{"compound": "TaGe", "space_group": "P2_13, No. 198", "system": "temperature: 1600", "method": "PET-MAD, by classical dynamics at 300 K", "linear CTE at 300 K (MD, universal potential) [ppm/K]": 11.8}
{"compound": "ZrNb5C4", "space_group": "C2/m", "system": "temperature: 1600", "method": "PET-MAD, by classical dynamics at 300 K", "linear CTE at 300 K (MD, universal potential) [ppm/K]": 6.3}
{"compound": "Fe3O2(O2)3", "space_group": "R-3m, No. 166", "system": "temperature: 1600", "method": "PET-OMat, by classical dynamics at 300 K", "linear CTE at 300 K (MD, universal potential) [ppm/K]": 11.8}
{"compound": "CaNbO3", "space_group": "Pnma", "system": "temperature: 1600", "method": "PET-MAD, by classical dynamics at 300 K", "linear CTE at 300 K (MD, universal potential) [ppm/K]": 9.8}
{"compound": "Nb14S5", "space_group": "Pnma, No. 62", "system": "temperature: 1600", "method": "PET-MAD, by classical dynamics at 300 K", "linear CTE at 300 K (MD, universal potential) [ppm/K]": 9.7}
{"compound": "Ca4Ni3(CN)2C", "space_group": "C2/m, No. 12", "system": "temperature: 1600", "method": "PET-MAD, by classical dynamics at 300 K", "linear CTE at 300 K (MD, universal potential) [ppm/K]": 13.8}
{"compound": "δ-Ni2Si", "system": "temperature: 1200", "method": "PET-MAD, by classical dynamics at 300 K", "linear CTE at 300 K (MD, universal potential) [ppm/K]": 16.1}